Simulation summary

MgSc<sub>2</sub>N (11-20) (space group P6<sub>3</sub>/mmc), 6.4 Å film by GGA-PBEsol → surface energy 1.41 J/m²
KCaBrI<sub>2</sub> (space group P2<sub>1</sub>/m) by r²SCAN → hole mass (harmonic mean over directions) 1.532 m_e
TaMoSi (10-10) (space group P-62m), 17.9 Å film by HSE (remark: doubtful: it includes the strain energy of another functional's geometry) → surface energy 3.05 J/m²
wurtzite-derived beryllium silicon nitride, Nb incorporated on the Si sublattice, 1 in 8 by r²SCAN → substitution energy 3.50 eV
Ti8CN3 (space group P-4m2), S substituting for N (site 1 of 2), 1 in 6 by optPBE-vdW (remark: doubtful: it includes the strain energy of another functional's geometry) → substitution energy 2.28 eV
ordered Hf<sub>0.5</sub>Ti<sub>0.5</sub>Se<sub>1.5</sub>Te<sub>0.5</sub> (space group Pm) by r²SCAN → density of states within about 0.2 eV of the Fermi level 0.200 states/eV per atom
MgCd<sub>2</sub>S<sub>3</sub> (010) (space group Cmc2<sub>1</sub>), 3.5 Å film by HSE → theoretical smallest direct gap 3.552 eV
Mo<sub>2</sub>C (dimolybdenum carbide) (space group Pnnm), (010) surface plane, 13.0 Å film by HSE → work function 3.64 eV; vs measured: Mo2C (phase not stated): work function = 4.74 eV
K6CuSi2O8 (space group P-1), F substituting for O (site 4 of 4), 1 in 16 by r²SCAN+D4 → net spin moment of the cell 1 μB, largest spin moment on one atom 0.612 μB
TiPdZnAl (110) (space group F-43m), 6.5 Å film by HSE → work function 4.39 eV
Co<sub>5</sub>NiAg<sub>2</sub> (space group Cm), Au incorporated on the Ag sublattice (next to 2 Ag and 11 Co), 1 in 6 by AM05 → density of states within about 0.4 eV of the Fermi level 1.076 states/eV per atom, spin polarisation near the Fermi level -66.20 %, net spin moment of the cell 26.39 μB, largest spin moment on one atom 1.634 μB
Zr<sub>2</sub>Rh<sub>2</sub>In (100) (space group P4/mbm), 11.2 Å film by HSE → density of states within about 0.2 eV of the Fermi level 0.399 states/eV per atom
ordered Cd<sub>0.2</sub>Zn<sub>0.8</sub>S<sub>0.4</sub>Se<sub>0.6</sub> (space group Imm2), F incorporated on the S sublattice (next to 4 Zn), 1 in 6 by r²SCAN+D4 (remark: doubtful: it includes the strain energy of another functional's geometry) → substitution energy 0.24 eV
BaSr<sub>2</sub>S<sub>3</sub> (space group Immm), O incorporated on the S sublattice (site 1 of 2), 1 in 15 by GGA-PBEsol → substitution energy -0.33 eV
Ba4MgAgSn4 (space group Cm) by PET-OMat-S (machine-learned potential) → transverse speed of sound in a polycrystal 1.806 km/s, elastic Debye temperature 182.2 K
Hf<sub>3</sub>PTe<sub>3</sub> (010) (space group P2<sub>1</sub>/m), 7.6 Å film by r²SCAN+SOC (remark: doubtful) → density of states within about 0.2 eV of the Fermi level 0.434 states/eV per atom
tetragonal strontium tungstate (101), 14.8 Å film by HSE → surface energy 0.55 J/m²
ZrFe<sub>3</sub>Ge<sub>2</sub> (space group P6<sub>3</sub>/mmc), Ni incorporated on the Fe sublattice (14-fold site), 1 in 18 by PBEsol+DMFT → largest lasting moment of a d shell in the paramagnet 2.472 μB, largest instantaneous moment of a d shell 2.705 μB
K<sub>8</sub>BC<sub>7</sub> (space group P2), far pair by HSE12 → theoretical widest gap near the Fermi level 2.152 eV, theoretical gap between filled and empty levels 2.152 eV, net spin moment of the cell 2 μB, largest spin moment on one atom 0.173 μB
La<sub>5</sub>Sb<sub>3</sub>Br (space group P6<sub>3</sub>/mcm), neutral Sb-on-Br antisite, 36-atom cell, from the pure elements by PET-OMat-S (machine-learned potential) → formation energy 1.44 eV
Sr<sub>2</sub>AsI (11-20) (space group R-3m), 4.6 Å film by r²SCAN → surface energy 0.58 J/m²
Zr3Nb4N7 (space group Cm), neutral N vacancy (site 7 of 7), 42-atom cell, from the pure elements by r²SCAN+D3(BJ)-ATM → formation energy 2.90 eV
epsilon-titanium monoxide, Fe incorporated on the Ti sublattice (6-fold site), 1 in 18 by HSE → substitution energy 3.20 eV
MoNi<sub>2</sub>, (001) thin film, about 11 Å thick, with Co for the outermost Ni by r²SCAN (remark: doubtful) → work function 3.92 eV
TiCoAs (010) (space group Pnma), 5.5 Å film by LDA → work function 4.39 eV
Ag<sub>2</sub>CuGa<sub>2</sub> (space group I4mm) by optB88-vdW → density of states within about 0.4 eV of the Fermi level 0.309 states/eV per atom
Sn2Ge2S3Se5 (space group Pm), sheet, 3 layers by MVS (remark: doubtful) → electron affinity 5.69 eV
LiAgAl<sub>2</sub>Sn<sub>2</sub>Se<sub>8</sub> (space group Imm2) by HSE → onset of strong absorption (10 per μm) 2.805 eV, reflectance at 589 nm 24.21 %, refractive index at 589 nm 2.881, extinction coefficient at 589 nm 0.376, refractive index at 193 nm 2.292, extinction coefficient at 193 nm 2.393
K<sub>2</sub>SrCd<sub>2</sub>O<sub>4</sub> (space group C2/m), Ba incorporated on the K sublattice, 1 in 6 by GGA-PBEsol → theoretical widest gap near the Fermi level 1.271 eV, theoretical gap between filled and empty levels 0.000 eV
TaVSi (space group Pnma) by GGA-PBEsol → theoretical band gap 0.00 eV
NpSi (001) (space group Cmcm), 13.6 Å film by GGA-PBEsol → work function 4.22 eV
InAlBP3 (space group Imm2), (010) surface, 7.4 Å film by TASK → ionization energy 4.75 eV